Simulation summary

Compound; Symmetry; Method; Density of states within about 0.2 eV of the Fermi energy [states/eV per atom]; Near-EF spin polarization [%]; Highest spin moment of any atom [μB]
MnAl6Sn2; P-62m; DFT (PBEsol); 0.299; 2.64; 0.631
CoCu7; P-6m2; DFT (PBEsol); 0.703; -51.05; 1.061